When TiRuGe₂O₈ (Imm2, orthorhombic) is calculated with r²SCAN (remark: doubtful: it includes the strain energy of another functional's geometry), the energy of mixing from TiRu3O8 and TiGe3O8 in the Immm structure is -4.185 meV/atom.